1. (11-20)-oriented InSn4Te2 surface (R3m, rhombohedral): r2SCAN meta-GGA surface formation energy 0.48 J/m^2
2. (001)-oriented Cs2AuN3 surface (P4/mbm, tetragonal): r²SCAN+rVV10 surface formation energy 0.39 J/m^2
3. (11-1)-oriented Sr5Si2N6 surface (C2/c, monoclinic): r2SCAN meta-GGA surface formation energy 0.90 J/m^2
4. (001)-oriented TlAg2Zn2(AsO4)3 surface (I41/acd, tetragonal): r2SCAN meta-GGA (remark: perhaps lowered by a distortion) surface formation energy 0.81 J/m^2
5. (010)-oriented Li2Ni2Ga3 surface (C2/m, monoclinic), non-spin-polarized: r2SCAN meta-GGA surface formation energy 0.79 J/m^2
6. (102)-oriented SrPtGe2Si2O10 surface (P-421c, tetragonal): r2SCAN meta-GGA (remark: perhaps lowered by a distortion) surface formation energy 1.43 J/m^2
7. (10-11)-oriented TiWC2 surface (R3m, rhombohedral): r2SCAN meta-GGA surface formation energy 3.50 J/m^2
8. (001)-oriented Ti2AuN surface (Cmcm, orthorhombic): r2SCAN meta-GGA surface formation energy 1.78 J/m^2
9. Ni4Zn2AlGe (P4/mmm), (100) surface, no spin: DFT (PBEsol) surface formation energy 1.53 J/m^2
10. (010)-oriented Cr7Nb5O24 surface (Cmm2, orthorhombic): r2SCAN meta-GGA surface formation energy 1.00 J/m^2
11. (111)-oriented MoReSi4 surface (P4/mmm, tetragonal): r2SCAN meta-GGA surface formation energy 1.60 J/m^2
12. (-112)-oriented PbGe7O16 surface (P1, triclinic): r2SCAN meta-GGA (remark: may be polar) surface formation energy 0.65 J/m^2
13. (015)-oriented ZnGaSnAs3 surface (Imm2, orthorhombic): r²SCAN+rVV10 surface formation energy 0.79 J/m^2
14. (101)-oriented Zn19S18 surface (P-4m2, tetragonal): r2SCAN meta-GGA (remark: may be polar) surface formation energy 0.56 J/m^2
15. (001)-oriented La8Pd9Se12 surface (I-42d, tetragonal): r2SCAN meta-GGA (remark: perhaps lowered by a distortion) surface formation energy 0.68 J/m^2
16. (113)-oriented NiCu2Au5 surface (P4/mmm, tetragonal), non-spin-polarized: r2SCAN meta-GGA surface formation energy 1.18 J/m^2
17. (001)-oriented LaRu2Ge2 surface (I4/mmm, tetragonal): DFT (PBEsol) surface formation energy 1.25 J/m^2
18. (110)-oriented Pt2Ga3Ge surface (Pn-3m, cubic): r2SCAN meta-GGA surface formation energy 1.09 J/m^2
19. Ti2MnCu2Cd2 (I4/mmm), (001) surface: r2SCAN meta-GGA surface formation energy 0.84 J/m^2
20. (101)-oriented ordered Ba0.5Sr0.5I2 surface (P212121, orthorhombic): r²SCAN+rVV10 (remark: perhaps lowered by a distortion) surface formation energy 0.27 J/m^2
21. (111)-oriented Ir2Ga surface (P2/m, monoclinic): r2SCAN meta-GGA surface formation energy 1.84 J/m^2
22. (100)-oriented Cu2O surface (C2/m, monoclinic): r²SCAN+U+rVV10 surface formation energy 0.80 J/m^2
23. (111)-oriented Fe3Ge surface (Pm-3m, cubic): r2SCAN meta-GGA surface formation energy 1.79 J/m^2
24. KGaSe2 (I4/mcm), (110) surface: r2SCAN meta-GGA (remark: may be polar) surface formation energy 0.98 J/m^2